Simulation summary

We ran DD-RSH-CAM on a Li interstitial in alpha-SnO and found that its nearest-neighbour Li–O distance, charge state +1 is 2.14 angstrom. When the gas-phase reaction PEt3 → PHEt2 + C2H4 is calculated with ωB97M(2)//PBE0-D3(BJ) (remark: not checked against measurements), the reaction enthalpy change, ΔH_rxn (298 K) is 117.1 kJ/mol.